alpha-Ge, calcium on a lattice site, charge -2, Ca relaxed off the site, like an interstitial beside a vacancy | DFT (PBEsol) (remark: its small supercell probably lowers the symmetry; from a small supercell, whose images affect the defect strongly; the host's gap nearly or wholly closes in this functional; rough, as an atom is too loosely held to be harmonic; sensitive to a small gap between the defect's levels) | on-site IFC of Ca (softest axis) 2.7 eV/Å² | middle eigenvalue of the on-site force-constant matrix of Ca 3.1 eV/Å² | on-site IFC of Ca (stiffest axis) 8.6 eV/Å²
3C-SiC, calcium atom occupying a carbon lattice site, charge +3, 1 unpaired electron, Ca relaxed off the site | HSE06 hybrid DFT (remark: from a small supercell, whose images affect the defect strongly) | on-site IFC of Ca (softest axis) 4.8 eV/Å² | middle eigenvalue of the on-site force-constant matrix of Ca 14.1 eV/Å² | on-site IFC of Ca (stiffest axis) 22.1 eV/Å²
ZnInGaO4 (R3m), Ca on In's site, ordered model, charge -1 | r2SCAN meta-GGA | on-site IFC of Ca (softest axis) 6.2 eV/Å² | middle eigenvalue of the on-site force-constant matrix of Ca 13.3 eV/Å² | on-site IFC of Ca (stiffest axis) 13.3 eV/Å²
zinc-blende GeSi (F-43m), Ca on Si's site, ordered model, neutral, Ca relaxed off the site | r2SCAN meta-GGA (remark: rough, as its electronic state depends on the k-points; rough, as an atom is too loosely held to be harmonic; sensitive to a small gap between the defect's levels) | on-site IFC of Ca (softest axis) 3.4 eV/Å² | middle eigenvalue of the on-site force-constant matrix of Ca 5.1 eV/Å² | on-site IFC of Ca (stiffest axis) 9.8 eV/Å²
bixbyite In2O3 (Ia-3, #206), calcium atom occupying an indium lattice site, C2-symmetric In site, charge -1 | DFT (PBEsol) | on-site IFC of Ca (softest axis) 8.6 eV/Å² | middle eigenvalue of the on-site force-constant matrix of Ca 11.1 eV/Å² | on-site IFC of Ca (stiffest axis) 12.7 eV/Å²
rock-salt MgO, calcium atom occupying a magnesium lattice site, neutral | HSE06 hybrid DFT | diagonal element of the isotropic on-site force-constant matrix of Ca 18.3 eV/Å²
zinc-blende InP (F-43m), Ca on In's site, charge -1 | DFT (PBEsol) | diagonal element of the isotropic on-site force-constant matrix of Ca 6.8 eV/Å²